First-principles data

compound  space group  theory  result
K2Re3S6  C2/c  r²SCAN  mn* at 2° to the bc-plane normal 1.3 mₑ; me* (2° from [001]) 1.9 mₑ; electron effective mass along [010] 4.7 mₑ
Sr2CuZn2P3  P6_3/mmc  r²SCAN  conduction-band effective mass 0.56 mₑ
BaAu2Sn2  P4/nmm  r²SCAN  interband part of Im ε(ω) at a photon energy of 3 eV 11; interband part of Im ε(ω) at a photon energy of 5 eV 6.5
CrMn2Ir5  Pbam  r²SCAN  Cr magnetic moment -2.77 μ_B; Mn magnetic moment 3.23 μ_B
NiPt3  Imm2  r²SCAN  average volume per atom 14.5 Å3/atom
Ba2Cu3MgF14  P-1  r²SCAN  formation energy relative to the convex hull 26 meV per atom; cohesive energy Ec 4.31 eV/atom; theoretical density 4.96 g/cm3
Mn3IrGe  P2_13  r²SCAN  first-neighbor distance r(Ir–Ge) 2.49 Å; first-neighbor distance r(Mn–Ge) 2.66 Å
V2Mn3Ru3  R3m  r²SCAN  bare plasma frequency ωpl 2.85 eV; root-mean-square Fermi velocity 2.63 ×10⁵ m/s; ρ0 × λ 19.0 ×10⁻¹⁶ Ω m²; lowest free-carrier plasma energy 2.83 eV; highest plasma frequency ωp in any direction 2.91 eV; electrical resistivity times electron mean free path (ρ·λ) for transport along the best axis 18.6 ×10⁻¹⁶ Ω m²
Sc2PdZn3  Fmmm  r²SCAN  interband part of Im ε(ω) at a photon energy of 3 eV 8.3; interband part of Im ε(ω) at a photon energy of 5 eV 9.1
half-Heusler TiIrSb  -  r²SCAN  bulk modulus K 172 GPa
FeNi4Cu2  C2/m  r²SCAN  mean Bader basin volume V_Bader of Fe 10.2 Å3; mean Bader basin volume V_Bader of Ni 11.1 Å3; mean Bader basin volume V_Bader of Cu 10.9 Å3
SrCaAu  I4mm  r²SCAN  first-neighbor distance r(Ca–Au) 3.12 Å; first-neighbor distance r(Sr–Au) 3.29 Å